Computed values

Al3InN2As2 in P3m1, P3m1 ordering, 28% unlike pairs by revPBE+D3(BJ) (remark: doubtful: it includes the strain energy of another functional's geometry) => energy difference ΔE with respect to the P3m1 arrangement having 22% dissimilar-atom pairs 48.75 meV/atom
W2SSe2Te in P3m1, P3m1 ordering, 17% unlike pairs by rev-vdW-DF2 (remark: doubtful: a label or description may not fit the structure that was computed) => energy difference ΔE with respect to the P3m1 arrangement having 22% dissimilar-atom pairs -1.869 meV/atom